{"formula": "Hf2CuRh", "sg": "P4/mmm", "xc": "HSE06 hybrid DFT", "near-Fermi-level density of states (DOS, window half-width ≈ 0.2 eV) [states/eV per atom]": 0.736, "mean Fermi speed [10⁵ m/s]": 3.932}
{"formula": "intermetallic Hf2CuGa", "sg": "Fm-3m", "xc": "vdW-DF3-opt2", "near-Fermi-level density of states (DOS, window half-width ≈ 0.2 eV) [states/eV per atom]": 0.320}
{"formula": "intermetallic Y2PdGa", "sg": "Amm2", "xc": "OFR2", "near-Fermi-level density of states (DOS, window half-width ≈ 0.2 eV) [states/eV per atom]": 0.802, "mean Fermi speed [10⁵ m/s]": 2.871}
{"formula": "VNbMoP3", "sg": "R3", "case": "+1.6% biaxial strain in the (0001) plane, other dimensions held", "xc": "HSE06 hybrid DFT", "near-Fermi-level density of states (DOS, window half-width ≈ 0.2 eV) [states/eV per atom]": 0.409, "elastic strain energy [meV/atom]": 9.283, "mean in-plane stress (negative in compression) [GPa]": 6.370}
{"formula": "Ti3Ir2NiInAl2", "sg": "Amm2", "xc": "HSE06 hybrid DFT", "near-Fermi-level density of states (DOS, window half-width ≈ 0.2 eV) [states/eV per atom]": 0.105}
{"formula": "HfSe", "sg": "P-6m2", "xc": "HSE06 hybrid DFT", "near-Fermi-level density of states (DOS, window half-width ≈ 0.2 eV) [states/eV per atom]": 0.066}
{"formula": "intermetallic HfAgCu", "sg": "P4/nmm", "xc": "DFT (PBEsol)", "near-Fermi-level density of states (DOS, window half-width ≈ 0.2 eV) [states/eV per atom]": 0.522, "elastic constant C11 [GPa]": 144.7, "elastic constant C12 [GPa]": 155.2, "elastic constant C13 [GPa]": 120.8, "elastic constant C33 [GPa]": 207.0, "elastic constant C44 [GPa]": 53.65}
{"formula": "ordered In0.5Ga1.5PBi", "sg": "Amm2", "xc": "HSE06 hybrid DFT", "near-Fermi-level density of states (DOS, window half-width ≈ 0.2 eV) [states/eV per atom]": 0.014, "G_VRH [GPa]": 31.64, "VRH Young's modulus [GPa]": 79.86, "Poisson's ratio (Voigt–Reuss–Hill average)": 0.262, "aggregate compressional wave velocity VP [km/s]": 3.991, "polycrystalline transverse sound velocity [km/s]": 2.267}
{"formula": "Pd5Pb", "sg": "C2/m", "xc": "WC", "near-Fermi-level density of states (DOS, window half-width ≈ 0.2 eV) [states/eV per atom]": 0.698}
{"formula": "Cu2HgGeSe2Te2", "sg": "Fmm2", "xc": "DFT-LDA", "near-Fermi-level density of states (DOS, window half-width ≈ 0.2 eV) [states/eV per atom]": 0.104}
{"formula": "intermetallic NbZnCu4", "sg": "F-43m", "xc": "r2SCAN meta-GGA", "near-Fermi-level density of states (DOS, window half-width ≈ 0.2 eV) [states/eV per atom]": 0.773, "unscreened plasma energy averaged over polarisation directions [eV]": 3.397, "directionally averaged resistivity–mean free path product [10⁻¹⁶ Ω m²]": 13.59}
{"formula": "PbMg2ZnSeTe3", "sg": "Amm2", "case": "using the HgMg2ZnSeTe3 cell parameters", "xc": "DFT (PBEsol)", "near-Fermi-level density of states (DOS, window half-width ≈ 0.2 eV) [states/eV per atom]": 0.217}
{"formula": "ordered Ta0.5Nb0.5SiC2", "sg": "P3m1", "case": "-4.5% biaxial strain parallel to (10-10), zero out-of-plane strain", "xc": "optB88-vdW", "remark": "doubtful", "near-Fermi-level density of states (DOS, window half-width ≈ 0.2 eV) [states/eV per atom]": 0.333}
{"formula": "NiAs-type PdTe", "case": "-1.2% (10-10) biaxial strain", "xc": "HSE06 hybrid DFT", "near-Fermi-level density of states (DOS, window half-width ≈ 0.2 eV) [states/eV per atom]": 0.381, "mean Fermi speed [10⁵ m/s]": 6.862, "elastic strain energy [meV/atom]": 1.647, "mean in-plane stress (negative in compression) [GPa]": -1.184}
{"formula": "intermetallic AgSn", "sg": "Cmcm", "xc": "r2SCAN meta-GGA", "near-Fermi-level density of states (DOS, window half-width ≈ 0.2 eV) [states/eV per atom]": 0.360, "mean Fermi speed [10⁵ m/s]": 10.42, "unscreened plasma energy averaged over polarisation directions [eV]": 7.566, "directionally averaged resistivity–mean free path product [10⁻¹⁶ Ω m²]": 10.49}
{"formula": "intermetallic TaW2Mo5", "sg": "I4/mmm", "xc": "DFT (PBEsol)", "near-Fermi-level density of states (DOS, window half-width ≈ 0.2 eV) [states/eV per atom]": 0.519, "G_VRH [GPa]": 121.8, "VRH Young's modulus [GPa]": 319.6, "elastic constant C11 [GPa]": 492.4, "elastic constant C12 [GPa]": 179.0, "elastic constant C13 [GPa]": 179.6}
{"formula": "silver nickel phosphide (AgNiP)", "sg": "P4/nmm", "case": "using the MgNiP cell parameters", "xc": "optB86b-vdW", "near-Fermi-level density of states (DOS, window half-width ≈ 0.2 eV) [states/eV per atom]": 0.706}
{"formula": "intermetallic Ti2Co", "sg": "I4/mmm", "case": "pressure: 2 GPa", "xc": "DFT (PBEsol)", "near-Fermi-level density of states (DOS, window half-width ≈ 0.2 eV) [states/eV per atom]": 0.871, "mean Fermi speed [10⁵ m/s]": 2.756, "degree of spin polarisation around EF [%]": 5.31, "maximum site-projected spin moment [Bohr magnetons]": 0.254}
{"formula": "MoPdZn2", "sg": "P4/mmm", "case": "on the lattice of NbPdZn2", "xc": "WC", "near-Fermi-level density of states (DOS, window half-width ≈ 0.2 eV) [states/eV per atom]": 0.616, "mean Fermi speed [10⁵ m/s]": 4.269}
{"formula": "intermetallic Zr8In", "sg": "I4/mmm", "xc": "DFT (PBEsol)", "near-Fermi-level density of states (DOS, window half-width ≈ 0.2 eV) [states/eV per atom]": 1.097, "G_VRH [GPa]": 36.54, "VRH Young's modulus [GPa]": 97.65, "elastic constant C11 [GPa]": 146.6, "elastic constant C12 [GPa]": 75.02, "elastic constant C13 [GPa]": 84.49}
{"formula": "Nb2InB2", "sg": "Cmmm", "xc": "DFT (PBEsol)", "near-Fermi-level density of states (DOS, window half-width ≈ 0.2 eV) [states/eV per atom]": 0.655, "G_VRH [GPa]": 81.29, "VRH Young's modulus [GPa]": 208.7, "unscreened plasma energy averaged over polarisation directions [eV]": 5.390, "directionally averaged resistivity–mean free path product [10⁻¹⁶ Ω m²]": 8.582, "Poisson's ratio (Voigt–Reuss–Hill average)": 0.284}
{"formula": "LiHg2TlSe2O2", "sg": "C2", "xc": "DFT (PBEsol)", "near-Fermi-level density of states (DOS, window half-width ≈ 0.2 eV) [states/eV per atom]": 0.072}
{"formula": "L21 Cu2ZnAl", "xc": "vdW-DF-cx", "near-Fermi-level density of states (DOS, window half-width ≈ 0.2 eV) [states/eV per atom]": 0.172, "mean Fermi speed [10⁵ m/s]": 14.16}
{"formula": "alpha-Pt2Si", "xc": "AM05", "near-Fermi-level density of states (DOS, window half-width ≈ 0.2 eV) [states/eV per atom]": 0.249, "mean Fermi speed [10⁵ m/s]": 10.48}
{"formula": "ZrNbAlC", "sg": "P-3m1", "xc": "TPSS", "near-Fermi-level density of states (DOS, window half-width ≈ 0.2 eV) [states/eV per atom]": 0.339, "E − E(P63mc) [meV/atom]": 23.78}
{"formula": "TlGaPAs", "sg": "R3m", "xc": "EV93", "near-Fermi-level density of states (DOS, window half-width ≈ 0.2 eV) [states/eV per atom]": 0.026}
{"formula": "strontium nickel zinc germanide (SrNiZnGe2)", "sg": "I4mm", "xc": "r²SCAN+rVV10", "near-Fermi-level density of states (DOS, window half-width ≈ 0.2 eV) [states/eV per atom]": 0.423}
{"formula": "lutetium aluminum silicide (Lu2AlSi2)", "sg": "Immm", "xc": "HSE06 hybrid DFT", "near-Fermi-level density of states (DOS, window half-width ≈ 0.2 eV) [states/eV per atom]": 0.370}
{"formula": "scandium germanide (ScGe)", "sg": "Cmcm", "xc": "HSEsol", "near-Fermi-level density of states (DOS, window half-width ≈ 0.2 eV) [states/eV per atom]": 0.379, "mean Fermi speed [10⁵ m/s]": 5.984}
{"formula": "CrB-type CaSi", "case": "[100] axis strained uniaxially by -2%", "xc": "DFT-LDA", "near-Fermi-level density of states (DOS, window half-width ≈ 0.2 eV) [states/eV per atom]": 0.485, "mean Fermi speed [10⁵ m/s]": 3.871, "elastic strain energy [meV/atom]": 2.510, "stress along the uniaxial loading direction (positive for tension) [GPa]": -1.793}
{"formula": "quaternary Heusler VFeCoSi", "xc": "optB88-vdW+SOC", "near-Fermi-level density of states (DOS, window half-width ≈ 0.2 eV) [states/eV per atom]": 0.549, "maximum site-projected spin moment [Bohr magnetons]": 1.020, "largest single-atom μ_orb (magnitude) [Bohr magnetons]": 0.023}
{"formula": "silver copper chloride (AgCuCl6)", "sg": "R-3", "xc": "r2SCAN meta-GGA", "near-Fermi-level density of states (DOS, window half-width ≈ 0.2 eV) [states/eV per atom]": 0.746}